Simulation summary

bare TiO2(110) in the rutile structure, ordered monolayer of the carboxylic acid C12H24O2 (R-COOH → RCOO* + H*, R = undecyl, H* on a surface anion) | rev-vdW-DF2 (remark: not checked against measurements; sensitive to the slab's thickness; a small difference, which magnifies errors) | ΔE per added molecule (2.61 → 3.49 molecules/nm², ΔE < 0 favorable) -2.2 eV